At the TASK level, Pb2Hg2Se3Te (P3m1) shows a computed Eg^dir of 0.992 eV.
At the GGA-PBEsol level, NbGe2 (P6222) (remark: doubtful: the average over energy may be far from the value at the Fermi level itself, and can even change the other way) shows a density of states N(E) averaged over approximately EF ± 0.2 eV of 0.414 states/eV per atom.
At the SevenNet-l3i5 (machine-learned potential) level, Pd4S (P-421c) shows a frequency of the lowest Γ-point optical mode (negative values denote imaginary frequencies) of 48.61 cm⁻¹.
According to PET-OMat-S (machine-learned potential), Ba2CrSbO6 (Fm-3m) (-0.75% biaxial strain in the (111) plane) has an energy relative to the unstrained structure of 1.508 meV atom⁻¹ and a mean in-plane stress (negative in compression) of -2.368 GPa.
According to r²SCAN+D3(BJ)-ATM, GaLiPdZr (I-4m2) (remark: doubtful) has a static dielectric constant of 26.
According to GGA-PBEsol, AlGa2Ta (I4/mmm) has an elastic Debye temperature θD of 425.0 K.
At the rVV10 level, Mo2NbReSe8 (Pmm2) shows a frequency of the lowest Γ-point optical mode (negative values denote imaginary frequencies) of 24.45 cm⁻¹.
According to PET-OMat-S (machine-learned potential), zinc-blende manganese mononitride (remark: without LO-TO splitting) has a highest Γ-point phonon frequency of 551 cm⁻¹.
At the DFT-LDA level, Ca2PdN2 (I4/mmm) shows a V/N of 15 A^3/atom.
At the GGA-PBEsol level, ZrV2Mo3 (Cmmm) (on the lattice of TiV2Mo3) shows a mean distance to the closest neighbouring atom of 2.571 Å and an average distance from the Zr site to its 8 nearest neighbors of 2.697 Å.
At the HSE level, Ag2Al2STeSe2 (C2) shows a V/N of 25 A^3/atom.
At the DFT-LDA level, lithium thiophosphate (Li3PS4) (I-42m) shows a V/N of 18 A^3/atom.
At the DD-r²SCANH level, ClHSZr (R3m) (+1.2% [1-100] uniaxial strain) shows a computed E_gap of 3.3 eV.
At the MACE-MPA-0 (machine-learned potential) level, zinc zirconate (ZnZrO3) (R3c) shows an elastic stiffness constant C44 of 56.58 GPa, a Poisson's ratio (Voigt–Reuss–Hill average) of 0.316, a longitudinal wave speed cL in a polycrystal of 6.424 km/s, a transverse elastic wave velocity in the polycrystal of 3.333 km/s and an elastic Debye temperature θD of 482.3 K.
According to PET-OMat-S+D3(BJ) (machine-learned potential), InLaN3Sc (Imm2) (remark: doubtful: it relaxed to a cell whose proportions differ from the given one's by over 8%) has a frequency of the lowest Γ-point optical mode (negative values denote imaginary frequencies) of 99.68 cm⁻¹.
At the r²SCAN level, BPt2 (Pnnm) shows a V/N of 13 A^3/atom.
At the GGA-PBEsol level, Mo3NbTa2 (Cmm2) shows a frequency of the lowest Γ-point optical mode (negative values denote imaginary frequencies) of 61.73 cm⁻¹, a λep of 0.408 and a 300 K electron mean free path of 9.671 nm.
At the MACE-MPA-0 (machine-learned potential) level, MgMnAl (Pmmm) shows a V/N of 19 A^3/atom.
At the r²SCAN level, As4BeCdSi2 (I-4) (-1.5% [001] uniaxial strain) (remark: without LO-TO splitting) shows a highest Γ-point phonon frequency of 471 cm⁻¹.
According to PET-OMat-S (machine-learned potential), AsBi2Ga3 (Cmc21) (remark: without LO-TO splitting) has a highest Γ-point phonon frequency of 224 cm⁻¹.
At the r²SCAN level, Mo4NbTa (Cmmm) (+1.5% shear, axes [100] and [001]) shows a density of states N(E) averaged over approximately EF ± 0.2 eV of 0.410 states/eV per atom, an energy relative to the unstrained structure of 1.761 meV atom⁻¹ and a shear stress τ of 2.324 GPa.
According to HSE, wolframite-type nickel molybdate (+1.2% [100] uniaxial strain) (remark: not the ground state) has a frequency of the lowest Γ-point optical mode (negative values denote imaginary frequencies) of 99.50 cm⁻¹.
According to HSE, MgYAuGa (F-43m) (remark: doubtful) has a density of states N(E) averaged over approximately EF ± 0.2 eV of 0.304 states/eV per atom and a Fermi velocity averaged over the Fermi surface of 8.885 10⁵ m/s.
According to SevenNet-l3i5 (machine-learned potential), Mg3Sc2 (R-3m) has a V/N of 24 A^3/atom.